Computed values

crystal	system	functional	remark	ΔE_B(Zn 1s, initial state) with respect to the pristine-film Zn average [eV]	Zn 1s binding energy shift in the initial-state approximation, relative to the same atom without the defect [eV]
am-InGaZnO4	Zn atom (bonded to 4 O; 2.50 Å from the defect) at interstitial H (charge +1; as a hydroxyl; nearest metals In at 2.5 Å, Ga at 2.5 Å, Zn at 2.5 Å, In at 2.5 Å and In at 3.0 Å)	r²SCAN	not checked against measurements; a learned potential made the glass; without the cell's charged background, about 0.2 eV higher per unit of positive charge; with the core hole its sign may differ	0.46	0.52